Computed values

NbNiSi in P4/nmm, tetragonal; PBEsol; lowest optical phonon at the zone centre (negative if imaginary): 148.2 cm⁻¹; resistivity from phonons at 300 K (in the basal plane): 35.28 μΩ cm; resistivity from phonons at 300 K (along c): 13.72 μΩ cm; electron-phonon coupling constant λ: 0.326; electrons' mean free path at 300 K: 4.734 nm
RuNiIr in I4mm; SevenNet-0 (machine-learned potential); lowest optical phonon at the zone centre (negative if imaginary): 96.49 cm⁻¹